Simulation summary

[r2SCAN+U] Cr3O6H in No. 8: ΔHf = -2.01 eV/atom
[DFT-r2SCAN] Zn11PtY in No. 12: density of electronic states at εF = 0.32 per eV per atom
[DFT-r2SCAN] CuMg2Ge2 in No. 12: mean net atomic charge of Mg from Bader analysis = 1.61 e, mean net atomic charge of Cu from Bader analysis = -0.53 e, mean net atomic charge of Ge from Bader analysis = -1.34 e
[DFT-r2SCAN] In2Zn3Ba2 in No. 12: absorptive part of the interband relative permittivity at 0.5 eV = 61, absorptive part of the interband relative permittivity at 0.75 eV = 31, absorptive part of the interband relative permittivity at 1 eV = 28, absorptive part of the interband relative permittivity at 1.25 eV = 22, absorptive part of the interband relative permittivity at 1.5 eV = 19, absorptive part of the interband relative permittivity at 2 eV = 11
[r2SCAN+rVV10] CrBaC in No. 129: normalized volume derivative of the magnetic moment, (V/M)(dM/dV) = 0.84, bulk modulus = 41.8 GPa
[r2SCAN+U] V3O2F6 in P-1: energy above hull (E_hull) = 65 meV/atom, crystallographic density Dx = 3.79 g/cm³
[DFT-r2SCAN] Ni4MgLa2Sb3 in No. 115: volume = 19.8 Å³/atom
[r2SCAN+U] Ba2CoAs2O8 in No. 2: elastic stiffness C11 = 106 GPa, elastic stiffness C12 = 40.2 GPa, elastic stiffness C13 = 32.8 GPa, elastic stiffness C22 = 87.9 GPa, elastic stiffness C23 = 44.7 GPa, elastic stiffness C33 = 128 GPa
[DFT-r2SCAN] Ta2Pd9Ga in P4/mmm: ρλ figure of merit along the worst transport axis = 41.3 ×10⁻¹⁶ Ω m²
[r2SCAN+U] VGaMgO4 in No. 76: m*h,∥c = 26 m_e
[DFT-r2SCAN] RaBAsO5 in P3121: n-type DOS effective mass = 0.47 m_e, effective density of states in the conduction band at room temperature = 8e+18 cm^-3, energy offset of the second conduction band from the first = 1.54 eV, valence-band hole effective mass = 2.3 m_e, valence-band density-of-states effective mass = 4.8 m_e, effective valence band density of states (300 K) = 2.6e+20 cm^-3
[r2SCAN+U] chromium(II) chloride in No. 58: shortest Cr–Cl bond length = 2.39 Å